First-principles data

r²SCAN run on Zr2FeCoNi2GaAl (Pmm2) finished: magnetic moment = 0.37 μB/atom